- MnPdNi₄ [F4̄3m, cubic]: HSE06 largest spin moment on one atom 4.235 μB
- La₂Si₂O₇ (lanthanum disilicate) [P1, triclinic], N_O (site 11 of 14), 1 in 28: r²SCAN (remark: doubtful: two programs disagree under PBEsol) largest spin moment on one atom 0.590 μB
- Fe₄Co [Fmmm, orthorhombic], (001) slab, 9.9 Å film: r²SCAN largest spin moment on one atom 2.943 μB
- TaMnTe₂, 2D slab: HSEsol largest spin moment on one atom 3.067 μB
- NiTeO4 [P21/c]: r²SCAN largest spin moment on one atom 1.677 μB
- Ba₂TbNbO₆ [I4/m, tetragonal]: HSE06 largest spin moment on one atom 5.890 μB
- PrAsO₄ (praseodymium arsenate) [I4₁/a, tetragonal]: OFR2 largest spin moment on one atom 1.777 μB
- NiSO₄ (nickel sulfate) [Cmcm, orthorhombic], neutral Ni_S, 36-atom cell: r²SCAN (remark: not the ground state) largest spin moment on one atom 1.719 μB